First-principles data

CuFeSi in Cmcm, at 4 gigapascals; r2SCAN meta-GGA; volume 11 Å³ per atom
TaZrK2O6 in Fm-3m, (001) biaxial strain, ε = +2.25%; HSEsol; volume 14 Å³ per atom